formula, functional, remark, result
Pm-3n Mo3Ga(110)/I-42d AgGaTe2(110), r²SCAN+rVV10, -, shortest distance across 2.58 Å; interface dipole -0.65 eV
AlN(0001)/PdTe interface, r²SCAN with HSE06 band edges, this method failed its lab check, electron barrier 2.28 eV; hole barrier 3.33 eV
P6_3/mmc Ti(10-10)/C2/m Ga2O3(100), r²SCAN+rVV10, -, shortest distance across 1.98 Å; interface dipole -0.26 eV
VTe2/monolayer MoSi2N4 contact, r²SCAN+rVV10 with HSE06 band edges, "this method failed a lab check: a barrier's change between two contacts, against spectra", electron barrier 1.063 eV; hole barrier 1.314 eV
R-3m RbNdO2(10-14) on P-4m2 Ga2AsP(112) [zincblende (110)], r²SCAN+rVV10 with HSE06 band edges, 4f levels left out, valence offset (film less substrate) -1.57 eV; conduction offset (film less substrate) 1.46 eV
P2_1/m TiS3(001)/F-43m InP(110), r²SCAN+rVV10, -, work of separation 0.29 J/m²; shortest distance across 3.33 Å; interface dipole -0.08 eV
F-43m AlAs(110) deposited on I4/mmm Sr4P2O(001), r²SCAN+rVV10 with HSE06 band edges, -, valence offset (film less substrate) -0.10 eV; conduction offset (film less substrate) -0.02 eV
F-43m GaN(110) on Cmc21 Sr2Nb2O7(010), r²SCAN+rVV10, -, work of separation 0.80 J/m²; shortest distance across 1.98 Å; interface dipole 0.45 eV